Computed values

Si4GeSn3 (P2), -1.2% uniaxial strain along [001] by r2SCAN+SOC → computed Eg 0.00 eV
iron palladium (FePd) (I41/amd), +1% biaxial strain in the (001) plane, other dimensions held by MEAM (force field) → energy relative to the unstrained structure 2.729 meV/atom, average in-plane stress (tensile positive) 3.145 GPa